Ag(001)/BaTiO3(001)/SrRuO3(001) capacitor, listed top to bottom, with SrO-ended SrRuO3 and tetragonal P4mm BaTiO3, in short circuit, film of 17 cation planes, TiO2-terminated on both sides, cubic SrRuO3 perovskite and fcc silver adopting the film's in-plane lattice, abrupt single-domain model, polarized away from the top interface
functional: r²SCAN+rVV10
remark: not checked against measurements; carriers spilled into the film in r2SCAN+rVV10, so barriers and fields reflect a pinned band edge, not the interface
polarization perpendicular to the film for the geometry of its central layers, taken at zero electric field: 35.8 μC cm⁻²